DFT results

GGA-PBEsol gives Ge2BiSbTe4Se in Cm, monoclinic (remark: doubtful: it includes the strain energy of another functional's geometry) an enthalpy of formation of -0.1 eV/atom. SCAN gives Y3As2P in Immm, orthorhombic (remark: doubtful: it includes the strain energy of another functional's geometry) an enthalpy of formation of -1.8 eV/atom. WC gives MgGeO3 in C2/m (remark: doubtful: it includes the strain energy of another functional's geometry) an enthalpy of formation of -2.1 eV/atom. Experiment gives MgGeO3 (phase not stated) a formation enthalpy of -1208.3 kJ/mol (298 K). WC predicts that Li3Ga2AlO6 in C2/m, monoclinic has an enthalpy of formation of -2.4 eV/atom. SevenNet-0 (machine-learned potential) gives ordered In0.5Ga1.5O3 in Pc, monoclinic an enthalpy of formation of -1.7 eV/atom. r²SCAN gives MoN (molybdenum mononitride) in P6_3/mmc, hexagonal (remark: doubtful: it includes the strain energy of another functional's geometry) an enthalpy of formation of -0.5 eV/atom. When MoN (phase not stated) is measured, the formation enthalpy is -70 kJ/mol, or -0.363 eV/atom. r²SCAN gives HfO2 (hafnium oxide) in Pca2_1, orthorhombic (remark: doubtful: it includes the strain energy of another functional's geometry) an enthalpy of formation of -3.8 eV/atom. In experiments on HfO2 (phase not stated), the formation enthalpy is -266 kcal/mol (298 K). GGA-PBEsol predicts that Sc2AlRu3 in P-3m1, trigonal (remark: doubtful: it includes the strain energy of another functional's geometry) has an enthalpy of formation of -0.5 eV/atom.